- NaGeSb (10-10) surface in P6_3mc, no. 186, t_film = 10.4 Å: r²SCAN (remark: doubtful: it includes the strain energy of another functional's geometry) surface energy 0.7 J/m²
- K2Na2ThO4 (001) surface in C2/m, no. 12, t_film = 21.3 Å: HSE06 computed band gap 2.7 eV
- PtPd3Au2 in P4/mmm: EAM (force field) elastic constant C44 58.36 GPa, Poisson's ratio (Hill average) 0.395, longitudinal speed of sound in a polycrystal 3.955 km/s, transverse speed of sound in a polycrystal 1.651 km/s, elastic Debye temperature 223.1 K
- La2AuSb4 in P-4m2, no. 115: vdW-DF-C09 density of states within about 0.4 eV of the Fermi level 0.450 states/eV per atom